According to r2SCAN on HSE06 geometries, C on O's site next to C on O's site in monoclinic HfO2 [P21/c] (charge -1, spin 1/2, on the O site with 4 Hf at a mean 2.20 Å and the O site with 3 Hf at a mean 2.08 Å, about C1 symmetry, nucleus: Hf with 6 O at 2.10 to 2.20 Å and 1 C at 2.35 Å, 2.93 Å from the atom with the most spin) has a Voronoi atomic spin population ρ of 0.060 electrons.
According to PBEsol on HSE06 geometries, H$_{\mathrm{i}}$–H$_{\mathrm{i}}$ in β-Si$_{3}$N$_{4}$ (charge -1, spin 1/2, about Cs symmetry, nucleus: Si with 4 N at 1.71 to 1.74 Å, 5.58 Å from the atom with the most spin) (remark: this charge is never the stable one) has a Voronoi atomic spin population ρ of 0.004 electrons.
At the r2SCAN on HSE06 geometries level, the W$_{\mathrm{Si}}$ defect in 4H-SiC (4H polytype, charge +1, spin 1/2, on the quasi-cubic site of Si, about Cs symmetry, nucleus: Si with 4 C at 1.87 to 1.90 Å, 3.09 Å from the atom with the most spin) shows a Voronoi atomic spin population ρ of 0.023 electrons.
According to PBEsol on HSE06 geometries, Va$_{\mathrm{Ga}}$–Va$_{\mathrm{As}}$ in zinc-blende GaAs [F$\bar{4}$3m] (charge +1, spin 1/2, about Cs symmetry, nucleus: Ga with 4 As at 2.45 to 2.47 Å, 2.45 Å from the atom with the most spin) (remark: sensitive to the k-mesh) has a Voronoi atomic spin population ρ of 0.011 electrons.
At the HSE level, Mn$_{\mathrm{i}}$–B$_{\mathrm{Si}}$ in Si-I (charge 0, spin 2, about Cs symmetry, nucleus: Si with 4 Si at 2.35 to 2.36 Å, 4.8 Å from the atom with the most spin, mean of 2 alike) shows a Voronoi atomic spin population ρ of 0.015 electrons, a s-orbital spin population in the atom's PAW sphere of 0.002 electrons, a p-orbital spin population in the atom's PAW sphere of 0.006 electrons and a d-orbital spin population in the atom's PAW sphere of 0.001 electrons.
According to HSE, interstitial H next to interstitial O in alpha-Al2O3 [R-3c] (charge 0, spin 1/2, about C1 symmetry, nucleus: Al with 6 O at 1.84 to 2.06 Å, 1.89 Å from the atom with the most spin) (remark: this charge is never the stable one) has a Voronoi atomic spin population ρ of -0.005 electrons, a s-orbital spin population in the atom's PAW sphere of -0.002 electrons, a p-orbital spin population in the atom's PAW sphere of -0.003 electrons and a d-orbital spin population in the atom's PAW sphere of -0.001 electrons.
According to HSE, Va$_{\mathrm{Zn}}$–Cu$_{\mathrm{Zn}}$ in wurtzite ZnO (charge -1, spin 1, about Cs symmetry, nucleus: Cu with 4 O at 1.82 to 1.93 Å, part of the defect and with the most spin) has a Voronoi atomic spin population ρ of 0.982 electrons, a s-orbital spin population in the atom's PAW sphere of -0.006 electrons, a p-orbital spin population in the atom's PAW sphere of 0.012 electrons and a d-orbital spin population in the atom's PAW sphere of 0.960 electrons.
At the r2SCAN on HSE06 geometries level, O$_{\mathrm{i}}$–Sn$_{\mathrm{Si}}$ in α-quartz SiO$_{2}$ (charge +1, spin 1/2, about C1 symmetry, nucleus: Si with 4 O at 1.58 to 1.74 Å, 2.32 Å from the atom with the most spin) shows a Voronoi atomic spin population ρ of 0.000 electrons.